DFT results

Crystal & Theory & Remark & Result \\
\hline
LuSn gate on HfO$_2$ & r²SCAN & a learned potential made the glass; this method failed a lab check: effective work function on HfO₂ & effective workfunction Φ$_{eff}$ 3.29 eV \\
film of Ir$_3$Si$_4$(100) (Pnma) on V$_3$B$_4$(001) (Immm), coincidence cell 2 & r²SCAN+rVV10 & - & interface separation energy 4.73 J/m2; shortest interatomic distance across the interface 2.07 Å; work function of Ir$_3$Si$_4$ minus that of V$_3$B$_4$ 0.537 eV \\
film of BaMg$_2$As$_2$(10-11) (P-3m1) on Ba$_3$P$_2$O$_8$(01-15) (R-3m) & r²SCAN+rVV10 & - & interface separation energy 0.731 J/m2; shortest interatomic distance across the interface 1.97 Å; interface dipole 0.353 eV \\
Ir$_3$W gate on HfO$_2$ & r²SCAN with HSE06 band edges & a learned potential made the glass; doubtful & φ$_{Bp}$ 3.18 eV \\
InAs0.0625P0.9375/In0.625Al0.375P0.6875Sb0.3125 on InAs(110) & HSE06 with spin–orbit coupling & - & CBM of In$_{0.625}$Al$_{0.375}$P$_{0.6875}$Sb$_{0.3125}$ relative to InAs$_{0.0625}$P$_{0.9375}$ 0.485 eV; VBM of InAs$_{0.0625}$P$_{0.9375}$ relative to In$_{0.625}$Al$_{0.375}$P$_{0.6875}$Sb$_{0.3125}$ -0.405 eV; theoretical E$_g$(InAs$_{0.0625}$P$_{0.9375}$) 0.803 eV; theoretical E$_g$(In$_{0.625}$Al$_{0.375}$P$_{0.6875}$Sb$_{0.3125}$) 0.883 eV \\
Ca deposited on AlGaAs$_2$(110) & r²SCAN & - & specific interface energy γ$_i$ -2.65 J/m2 \\
film of Ta$_2$O$_5$(110) (C2/c) on PtO$_2$(100) (Pnnm) & r²SCAN+rVV10 & - & interface separation energy 1.37 J/m2; shortest interatomic distance across the interface 2.00 Å; interface dipole -0.697 eV \\
La$_2$Si$_2$O$_7$(001) (P2$_1$/c) deposited on BeO(10-10) (P6$_3$mc) & r²SCAN+rVV10 with HSE06 band edges & - & VBM of La$_2$Si$_2$O$_7$ relative to BeO -0.0681 eV; CBM of La$_2$Si$_2$O$_7$ relative to BeO -2.71 eV \\